DFT results

Zr3CeO8 (#221) by r²SCAN (remark: doubtful: it includes the strain energy of another functional's geometry) => energy of mixing ΔE_mix (reference states: CeO2 and ZrO2, both in space group Fm-3m) 35.86 meV/atom